Relaxed structures from a DFT study of interstitial Cu at the threading mixed (a+c) dislocation in ZnO (P63mc)

They can include metastable forms and reference structures, such as a clean host or a free molecule. Learned potentials proposed many of the starting structures, and made any amorphous part.

The defect in the dipole's cell (CuO336Zn336, charge -1), relaxed in r2SCAN:
673
Lattice="19.4025 -19.5811 2.2742 19.1206 19.5811 -3.3933 0 0 10.4225" pbc="T T T"
O 17.111 12.121 -1.957
O 23.576 12.126 -1.962
O 21.91 9.305 -1.945
O 20.369 12.106 -1.891
O 15.714 15.032 -1.859
Zn 28.374 7.481 -1.759
O 18.978 14.911 -1.765
O 22.187 14.924 -1.779
Zn 13.814 10.317 -1.668
Zn 26.746 10.246 -1.596
O 20.921 17.724 -1.558
Zn 15.413 7.372 -1.511
O 17.723 17.747 -1.531
Zn 26.892 4.741 -1.377
Zn 25.166 7.485 -1.42
Zn 17.026 10.222 -1.403
Zn 23.529 10.259 -1.368
Zn 15.461 13.112 -1.416
Zn 25.203 13.057 -1.378
Zn 18.695 7.426 -1.303
Zn 21.955 7.461 -1.274
Zn 20.29 10.229 -1.305
Zn 18.732 13.019 -1.25
Zn 23.728 4.691 -1.161
Zn 21.981 13.041 -1.248
Zn 28.884 2.082 -1.073
Zn 20.508 4.673 -1.113
Zn 17.365 15.843 -1.099
Zn 20.581 15.834 -1.075
Zn 25.712 1.941 -0.957
Zn 35.746 0.892 -0.933
Zn 32.537 1.238 -0.933
Zn 22.528 1.911 -0.867
Zn 30.616 -0.566 -0.791
Zn 19.335 1.915 -0.84
Zn 19.333 18.636 -0.826
O 32.917 4.757 -0.652
Zn 27.563 -0.779 -0.637
O 8.465 1.949 -0.503
O 11.656 1.898 -0.529
Zn 34.597 3.726 -0.413
O 7.229 4.708 -0.281
Zn 13.009 0.568 -0.217
O 10.558 4.633 -0.124
O 9.032 7.474 -0.093
Zn 6.865 0.937 0.033
Zn 10.038 0.884 0.01
O 29.895 4.771 0.024
O 10.697 10.309 0.034
Zn 17.008 -3.742 0.145
Zn 3.668 0.922 0.062
O 12.313 7.389 0.165
O 28.282 7.532 0.205
Zn 5.597 3.739 0.26
Zn 8.844 3.724 0.314
O 13.902 10.273 0.327
Zn 31.561 -6.304 0.439
Zn 31.585 3.951 0.43
O 13.958 4.412 0.352
Zn 7.368 6.548 0.432
O 26.681 10.293 0.372
Zn 12.13 3.584 0.517
O 15.482 7.354 0.487
O 25.129 7.49 0.547
O 26.857 4.72 0.589
Zn 10.601 6.482 0.599
Zn 29.955 6.623 0.627
O 17.083 10.214 0.586
O 23.503 10.282 0.604
O 15.585 13.104 0.582
O 25.151 13.113 0.596
Zn 15.577 -6.58 0.692
O 12.351 -4.733 0.654
O 18.728 7.401 0.682
O 21.956 7.448 0.701
O 20.303 10.236 0.674
O 18.774 13.046 0.735
O 21.971 13.078 0.73
O 10.754 -7.498 0.819
O 33.947 -1.661 0.763
O 17.244 4.552 0.772
O 23.733 4.659 0.813
Zn 12.238 9.295 0.782
Zn 28.351 9.377 0.83
O 28.959 1.988 0.903
O 20.525 4.627 0.87
Zn 13.827 6.337 0.937
O 17.476 15.897 0.884
O 20.602 15.891 0.905
Zn 14.012 -9.362 0.956
O 35.792 1.048 1.046
O 32.577 1.347 1.03
O 25.748 1.886 1.025
Zn 13.876 12.151 0.968
Zn 14.048 -3.917 1.059
O 19.354 1.838 1.145
O 22.554 1.857 1.114
Zn 28.501 3.858 1.145
Zn 26.788 6.603 1.086
Zn 15.421 9.253 1.086
Zn 25.142 9.351 1.145
O 19.317 18.703 1.149
O 7.608 -7.473 1.209
Zn 12.431 -6.595 1.236
O 9.314 -4.696 1.232
Cu 31.297 -3.766 1.239
O 30.603 -0.531 1.159
O 16.153 1.727 1.175
Zn 33.629 -3.554 1.274
O 27.592 -0.835 1.324
Zn 17.082 6.473 1.259
Zn 23.589 6.546 1.323
Zn 18.68 9.288 1.273
Zn 21.93 9.322 1.293
Zn 17.127 12.072 1.254
Zn 20.38 12.087 1.341
Zn 23.597 12.123 1.278
Zn 10.83 -9.351 1.418
O 24.474 -0.94 1.384
Zn 15.575 3.635 1.355
Zn 20.354 6.525 1.378
Zn 15.894 14.862 1.442
O 6.232 -4.641 1.499
O 29.395 -3.467 1.503
O 11.333 -1.951 1.525
O 14.91 -1.378 1.548
O 18.092 -1.013 1.543
O 21.294 -0.952 1.456
Zn 35.582 -0.867 1.491
Zn 18.893 3.733 1.546
Zn 25.362 3.764 1.455
O 34.531 3.875 1.542
Zn 19.026 14.863 1.476
Zn 22.199 14.895 1.46
Zn 32.475 -0.699 1.589
Zn 22.155 3.743 1.561
Zn 9.266 -6.58 1.725
O 23.261 -3.746 1.718
O 26.45 -3.742 1.709
O 8.185 -1.824 1.677
O 12.964 0.592 1.738
Zn 27.419 1.069 1.731
Zn 17.721 17.677 1.699
Zn 20.912 17.683 1.679
Zn 10.959 -3.84 1.781
O 20.084 -3.755 1.833
O 4.997 -1.831 1.783
Zn 24.187 0.963 1.806
Zn 30.693 1.491 1.757
Zn 34.224 1.95 1.842
O 25.119 -6.554 1.936
Zn 17.808 0.913 1.916
Zn 20.975 0.954 1.869
O 23.364 -14.883 1.975
O 21.882 -6.555 2.001
O 28.412 -6.484 2.043
Zn 29.273 -1.627 2.039
O 3.699 0.967 2.042
O 6.896 0.988 2.01
O 10.057 0.958 1.981
O 20.143 -14.893 2.064
O 21.899 -12.121 2.12
O 25.148 -12.101 2.077
O 23.559 -9.338 2.078
O 26.828 -9.314 2.105
O 16.943 -3.88 2.103
Zn 7.848 -3.712 2.114
Zn 26.102 -1.832 2.094
Zn 14.848 0.637 2.101
O 20.332 -9.352 2.206
O 18.68 -6.598 2.219
Zn 19.734 -1.855 2.25
Zn 22.915 -1.847 2.156
O 5.623 3.786 2.244
O 16.978 -14.844 2.276
O 18.689 -12.103 2.306
Zn 4.668 -3.718 2.265
Zn 13.045 -1.446 2.344
O 31.388 3.68 2.282
O 8.888 3.787 2.304
Zn 19.86 -18.691 2.394
Zn 24.88 -4.651 2.419
Zn 16.569 -1.971 2.37
Zn 9.839 -0.964 2.36
O 7.39 6.582 2.414
O 17.112 -9.339 2.495
O 31.756 -6.4 2.491
Zn 21.709 -4.656 2.49
Zn 28.151 -4.554 2.471
Zn 3.403 -0.928 2.518
Zn 6.612 -0.913 2.455
O 12.215 3.682 2.521
Zn 21.776 -15.876 2.573
O 15.488 -12.087 2.646
Zn 23.522 -7.452 2.636
Zn 26.772 -7.405 2.63
Zn 33.06 4.639 2.603
O 10.645 6.511 2.587
O 29.863 6.53 2.594
Zn 18.587 -15.905 2.701
Zn 23.539 -13.054 2.685
Zn 25.199 -10.232 2.712
O 15.487 -6.549 2.656
Zn 18.604 -4.701 2.697
Zn 11.736 1.754 2.691
Zn 5.303 1.892 2.729
Zn 8.505 1.885 2.73
Zn 20.326 -13.079 2.794
Zn 21.978 -10.27 2.769
Zn 28.441 -10.219 2.812
Zn 20.339 -7.48 2.781
Zn 30.047 -7.333 2.845
Zn 2.102 1.864 2.772
O 12.292 9.285 2.78
O 28.274 9.317 2.796
O 13.925 -9.311 2.921
O 13.847 -3.66 2.913
Zn 7.249 4.686 2.945
O 13.888 6.328 2.941
Zn 18.779 -10.265 2.974
O 13.93 12.161 2.969
Zn 17.153 -13.056 3.052
O 12.324 -12.053 3.121
Zn 17.161 -7.478 3.094
O 28.366 3.699 3.116
Zn 10.542 4.595 3.088
O 26.71 6.521 3.054
Zn 9.01 7.481 3.124
O 15.468 9.237 3.082
O 25.097 9.314 3.114
O 12.341 -6.507 3.204
Zn 15.497 -4.664 3.205
O 17.12 6.432 3.248
Zn 10.656 10.326 3.241
O 17.145 12.093 3.246
O 23.581 12.123 3.249
Zn 15.597 -10.257 3.331
Zn 32.142 -4.506 3.268
O 33.873 -3.504 3.275
Zn 30.054 4.695 3.271
O 23.547 6.488 3.296
O 18.698 9.273 3.256
O 21.916 9.3 3.267
O 20.382 12.1 3.32
O 10.746 -9.283 3.384
O 15.645 3.551 3.361
O 25.291 3.665 3.427
O 20.351 6.481 3.357
Zn 12.248 7.387 3.372
O 22.19 14.922 3.437
O 15.743 14.95 3.423
Zn 13.997 -13.011 3.491
O 35.598 -0.783 3.462
O 18.904 3.663 3.535
O 22.122 3.67 3.541
Zn 13.844 4.414 3.534
Zn 28.374 7.478 3.452
O 18.979 14.908 3.461
Zn 14.011 -7.473 3.569
O 32.497 -0.588 3.554
Zn 26.748 10.244 3.617
Zn 13.834 10.271 3.564
O 9.182 -6.505 3.692
O 10.819 -3.703 3.744
O 27.356 0.923 3.718
O 30.622 1.319 3.726
Zn 15.42 7.351 3.706
O 17.706 17.728 3.686
O 20.917 17.72 3.661
Zn 12.42 -10.223 3.785
O 20.933 0.873 3.847
O 24.128 0.874 3.788
O 34.24 2.094 3.819
Zn 26.897 4.734 3.836
Zn 25.169 7.481 3.792
Zn 17.041 10.201 3.815
Zn 23.534 10.257 3.845
Zn 15.496 13.035 3.837
Zn 25.207 13.056 3.835
Zn 12.522 -4.677 3.904
O 17.77 0.838 3.891
Zn 18.702 7.415 3.911
Zn 21.961 7.455 3.938
Zn 20.297 10.225 3.91
O 29.32 -1.884 4.038
Zn 33.961 -1.724 4.034
Zn 17.211 4.607 3.985
Zn 18.747 13.01 3.964
Zn 21.989 13.038 3.967
Zn 10.856 -7.455 4.067
O 7.766 -3.631 4.085
O 22.885 -1.918 4.134
O 26.096 -1.909 4.074
O 14.772 0.58 4.06
Zn 28.901 2.075 4.149
Zn 20.516 4.666 4.099
Zn 23.739 4.681 4.051
Zn 17.359 15.829 4.148
Zn 20.585 15.83 4.146
O 4.632 -3.654 4.241
O 19.69 -1.932 4.226
O 16.575 -2.101 4.344
O 12.96 -1.312 4.305
O 9.751 -0.872 4.345
Zn 35.796 0.965 4.301
Zn 32.545 1.287 4.27
Zn 22.547 1.901 4.343
Zn 25.742 1.914 4.256
O 19.89 -18.624 4.373
O 24.905 -4.682 4.398
O 6.548 -0.838 4.434
Zn 30.7 -0.591 4.389
Zn 16.144 1.864 4.387
Zn 19.346 1.908 4.373
Zn 19.319 18.628 4.38
Zn 7.656 -7.463 4.455
Zn 9.353 -4.725 4.481
O 21.669 -4.697 4.462
O 28.268 -4.609 4.469
O 3.364 -0.863 4.496
O 21.79 -15.824 4.551
O 23.495 -7.457 4.613
O 26.774 -7.419 4.621
Zn 24.504 -0.891 4.62
Zn 27.689 -0.853 4.555
O 32.914 4.771 4.556
O 18.586 -15.816 4.674
O 23.542 -13.017 4.662
O 21.951 -10.249 4.741
O 25.2 -10.216 4.692
O 20.275 -7.492 4.749
O 18.511 -4.762 4.662
Zn 6.24 -4.664 4.742
Zn 21.303 -0.887 4.685
O 2.063 1.922 4.748
O 5.265 1.946 4.707
O 11.662 1.899 4.682
O 8.472 1.95 4.708
O 20.308 -13.032 4.766
O 28.468 -10.212 4.8
Zn 11.257 -2.074 4.769
Zn 14.886 -1.297 4.784
Zn 18.091 -0.904 4.768
Zn 34.602 3.761 4.799
O 18.724 -10.252 4.941
O 30.094 -7.378 4.85
Zn 23.299 -3.685 4.947
Zn 26.546 -3.673 4.89
Zn 8.154 -1.875 4.91
O 7.233 4.709 4.929
O 17.103 -13.004 5.016
Zn 4.977 -1.868 5.017
Zn 13.014 0.568 4.993
Zn 18.313 -17.716 5.136
O 17.065 -7.514 5.06
Zn 20.112 -3.677 5.068
Zn 29.903 -3.598 5.063
O 10.561 4.634 5.087
O 9.032 7.471 5.114
Zn 23.41 -14.906 5.209
Zn 21.904 -6.495 5.237
Zn 25.126 -6.488 5.172
Zn 28.388 -6.45 5.24
O 15.338 -4.776 5.157
O 31.797 -4.449 5.187
Zn 6.873 0.938 5.244
Zn 10.044 0.885 5.221
O 29.883 4.773 5.232
O 10.693 10.298 5.234
Zn 20.216 -14.922 5.302
Zn 25.162 -12.089 5.308
O 15.512 -10.275 5.295
Zn 23.579 -9.295 5.312
Zn 26.817 -9.268 5.329
Zn 3.681 0.925 5.275
Zn 21.945 -12.114 5.358
Zn 20.378 -9.32 5.448
Zn 17.019 -3.744 5.355
O 12.313 7.391 5.374
O 28.277 7.535 5.416
Zn 17.078 -14.898 5.52
O 13.898 -13.047 5.454
Zn 18.764 -12.114 5.549
O 13.899 -7.524 5.532
Zn 18.727 -6.541 5.463
Zn 5.602 3.741 5.471
Zn 8.847 3.725 5.526
Zn 31.648 -6.415 5.638
Zn 31.582 3.979 5.644
O 13.96 4.416 5.563
Zn 7.368 6.548 5.643
O 13.881 10.303 5.558
O 26.677 10.296 5.584
O 12.326 -10.272 5.75
Zn 17.185 -9.348 5.74
Zn 12.132 3.586 5.729
O 15.479 7.368 5.703
O 26.858 4.719 5.801
Zn 10.601 6.483 5.811
Zn 29.949 6.626 5.839
O 25.127 7.492 5.759
O 17.071 10.238 5.802
O 23.498 10.287 5.817
O 15.522 13.111 5.823
O 25.143 13.115 5.808
Zn 15.581 -12.137 5.891
Zn 15.581 -6.584 5.904
O 12.351 -4.736 5.865
O 18.724 7.412 5.896
O 21.954 7.453 5.913
O 20.295 10.247 5.888
O 18.745 13.056 5.946
O 21.956 13.084 5.943
O 10.755 -7.5 6.031
O 33.887 -1.704 6.015
O 17.245 4.559 5.985
O 23.736 4.659 6.024
Zn 12.231 9.293 5.999
Zn 28.348 9.38 6.042
O 28.964 1.981 6.123
O 20.526 4.632 6.082
O 17.301 15.885 6.124
O 20.534 15.886 6.124
Zn 14.012 -9.363 6.167
Zn 33.474 -3.648 6.155
O 32.58 1.351 6.243
O 25.762 1.874 6.235
Zn 13.828 6.341 6.15
Zn 13.795 12.207 6.195
Zn 14.051 -3.927 6.267
O 30.636 -0.562 6.345
O 35.787 1.009 6.281
O 22.56 1.858 6.325
Zn 26.785 6.602 6.297
Zn 15.408 9.275 6.297
Zn 12.426 -12.12 6.369
O 7.61 -7.475 6.42
Zn 12.432 -6.598 6.449
O 9.315 -4.697 6.443
O 16.155 1.73 6.386
O 19.358 1.842 6.356
Zn 28.499 3.851 6.361
Zn 25.137 9.353 6.356
O 19.262 18.689 6.357
O 27.648 -0.892 6.519
Zn 17.079 6.481 6.47
Zn 23.587 6.546 6.533
Zn 18.668 9.303 6.483
Zn 21.922 9.329 6.503
Zn 17.086 12.108 6.476
Zn 23.585 12.13 6.49
Zn 10.83 -9.353 6.63
O 24.501 -0.942 6.598
Zn 15.576 3.638 6.565
Zn 20.351 6.531 6.588
Zn 20.356 12.104 6.552
Zn 15.566 14.963 6.552
O 6.234 -4.642 6.712
O 11.335 -1.953 6.737
O 21.306 -0.951 6.665
Zn 35.551 -0.914 6.718
Zn 25.365 3.755 6.659
Zn 18.912 14.886 6.676
Zn 22.154 14.906 6.669
O 14.916 -1.371 6.762
O 18.1 -1.011 6.753
Zn 32.493 -0.645 6.837
Zn 18.894 3.736 6.756
Zn 22.156 3.744 6.77
O 34.532 3.876 6.754
Zn 9.267 -6.581 6.937
O 23.297 -3.745 6.925
O 26.522 -3.736 6.87
O 8.187 -1.826 6.889
O 12.966 0.591 6.948
Zn 27.43 1.022 6.918
Zn 17.656 17.673 6.912
Zn 20.875 17.684 6.885
Zn 10.961 -3.842 6.994
O 20.101 -3.753 7.043
O 4.996 -1.833 6.997
Zn 24.193 0.961 7.014
Zn 30.69 1.482 6.965
O 18.283 -17.636 7.112
O 29.832 -3.643 7.067
Zn 17.811 0.915 7.125
Zn 20.98 0.954 7.076
Zn 34.23 1.956 7.051
O 23.372 -14.878 7.185
O 21.891 -6.55 7.211
O 25.136 -6.546 7.152
O 28.415 -6.536 7.226
Zn 29.334 -1.706 7.183
O 6.897 0.986 7.223
O 10.059 0.956 7.193
O 20.159 -14.877 7.273
O 21.906 -12.111 7.33
O 25.15 -12.099 7.287
O 23.564 -9.328 7.287
O 26.825 -9.314 7.312
O 16.952 -3.878 7.314
Zn 7.85 -3.714 7.327
Zn 26.127 -1.838 7.301
Zn 14.85 0.639 7.314
O 3.697 0.964 7.255
O 20.336 -9.344 7.417
O 18.685 -6.594 7.429
Zn 22.931 -1.847 7.357
O 16.989 -14.827 7.486
O 18.694 -12.093 7.516
Zn 4.672 -3.719 7.481
Zn 19.745 -1.854 7.458
O 31.387 3.688 7.488
O 5.622 3.781 7.455
O 8.889 3.785 7.515
Zn 19.883 -18.678 7.605
O 31.687 -6.414 7.609
Zn 24.934 -4.633 7.617
Zn 28.166 -4.602 7.581
Zn 16.577 -1.969 7.578
Zn 13.049 -1.448 7.553
Zn 9.841 -0.966 7.571
O 7.386 6.573 7.625
O 17.113 -9.333 7.706
Zn 21.736 -4.648 7.696
Zn 3.401 -0.93 7.732
Zn 6.613 -0.915 7.668
O 12.217 3.681 7.732
Zn 21.785 -15.868 7.785
Zn 33.061 4.638 7.818
O 10.647 6.508 7.799
O 29.864 6.534 7.804
Zn 18.604 -15.875 7.919
Zn 23.542 -13.05 7.896
O 15.488 -12.079 7.857
Zn 25.199 -10.23 7.924
Zn 23.533 -7.44 7.85
Zn 26.774 -7.409 7.872
O 15.488 -6.545 7.868
Zn 18.616 -4.696 7.906
Zn 11.739 1.752 7.902
Zn 5.302 1.888 7.941
Zn 8.506 1.883 7.941
Zn 20.333 -13.065 8.007
Zn 21.983 -10.259 7.98
Zn 28.435 -10.223 8.019
Zn 20.347 -7.471 7.994
Zn 2.099 1.859 7.984
O 12.285 9.287 7.995
O 28.273 9.32 8.007
O 13.924 -9.308 8.132
Zn 30.02 -7.362 8.094
Zn 31.508 -4.45 8.062
O 13.847 -3.658 8.119
Zn 18.783 -10.255 8.185
O 33.374 -3.624 8.17
Zn 7.248 4.678 8.157
O 13.887 6.333 8.152
O 13.845 12.237 8.198
Zn 17.157 -13.04 8.263
O 12.32 -12.05 8.334
Zn 17.165 -7.471 8.306
O 28.366 3.715 8.329
Zn 10.544 4.592 8.3
O 26.707 6.529 8.265
Zn 9.007 7.466 8.338
O 15.448 9.262 8.29
O 25.094 9.318 8.325
O 12.34 -6.504 8.416
Zn 15.502 -4.658 8.415
Zn 15.598 -10.249 8.542
Zn 30.058 4.7 8.485
O 17.113 6.443 8.458
O 23.542 6.496 8.506
O 18.684 9.286 8.466
Zn 10.637 10.308 8.46
O 10.743 -9.28 8.596
O 15.644 3.555 8.571
O 25.28 3.684 8.631
O 20.344 6.488 8.567
Zn 12.249 7.39 8.585
Zn 13.997 -12.997 8.704
O 35.462 -0.88 8.683
O 18.897 3.67 8.745
Zn 13.844 4.418 8.745
Zn 14.011 -7.469 8.78
O 32.416 -0.647 8.798
O 22.114 3.677 8.75
O 9.178 -6.503 8.904
O 27.315 0.965 8.902
O 30.612 1.331 8.932
Zn 12.418 -10.218 8.997
O 10.815 -3.703 8.955
O 24.106 0.887 8.995
O 34.22 2.065 9.023
Zn 12.523 -4.673 9.116
O 17.762 0.842 9.1
O 20.919 0.879 9.055
Zn 33.8 -1.919 9.199
O 29.162 -1.727 9.15
Zn 17.205 4.617 9.194
Zn 10.854 -7.452 9.278
O 7.754 -3.632 9.297
O 22.844 -1.917 9.335
O 26.025 -1.908 9.28
O 14.767 0.584 9.273
O 19.67 -1.931 9.434
O 27.906 -4.717 9.543
O 4.604 -3.655 9.455
O 12.954 -1.311 9.514
O 19.886 -18.632 9.587
O 24.791 -4.703 9.589
O 16.567 -2.101 9.553
O 9.744 -0.873 9.556
O 6.535 -0.84 9.646
Zn 16.138 1.869 9.598
Zn 7.65 -7.46 9.667
Zn 9.346 -4.722 9.693
O 21.623 -4.708 9.665
O 3.338 -0.868 9.709
O 21.787 -15.83 9.764
O 23.476 -7.471 9.824
Zn 24.448 -0.876 9.831
O 18.582 -15.829 9.892
O 23.537 -13.025 9.873
O 25.189 -10.232 9.903
O 26.746 -7.45 9.854
O 18.492 -4.767 9.87
O 30.996 -4.632 9.91
Zn 21.276 -0.879 9.898
O 5.254 1.943 9.919
O 20.304 -13.039 9.979
O 21.945 -10.257 9.952
O 28.457 -10.236 10.007
O 20.266 -7.497 9.961
Zn 6.222 -4.659 9.953
Zn 29.365 -3.493 9.954
Zn 11.252 -2.073 9.98
Zn 14.88 -1.295 9.993
Zn 18.078 -0.899 9.979
O 2.043 1.912 9.96
O 30.034 -7.417 10.088
Zn 8.145 -1.874 10.121
O 17.102 -13.006 10.227
O 18.72 -10.256 10.152
Zn 23.231 -3.678 10.162
Zn 26.374 -3.669 10.155
Zn 4.959 -1.867 10.227
O 17.059 -7.516 10.271
Zn 20.085 -3.674 10.28
Zn 18.309 -17.729 10.354
Zn 23.407 -14.912 10.421
Zn 21.894 -6.497 10.446
Zn 25.109 -6.492 10.373
O 15.328 -4.774 10.367
Zn 20.213 -14.927 10.516
Zn 25.158 -12.101 10.52
O 15.51 -10.276 10.506
Zn 23.574 -9.304 10.524
Zn 26.81 -9.29 10.542
Zn 28.357 -6.422 10.461
Zn 21.941 -12.12 10.57
Zn 17.079 -14.898 10.735
O 13.898 -13.048 10.666
Zn 20.375 -9.324 10.66
O 13.897 -7.523 10.743
Zn 18.722 -6.541 10.674
Zn 18.763 -12.116 10.762
O 12.326 -10.27 10.96
Zn 17.183 -9.348 10.951
Zn 15.581 -12.137 11.104
Zn 12.427 -12.117 11.58
O 18.242 -17.674 12.326
